{"formula": "Y11Mg9Co4", "sg": "Cmmm", "case": "(110) surface", "xc": "DFT (r2SCAN)", "specific surface energy [J m⁻²]": 1.01}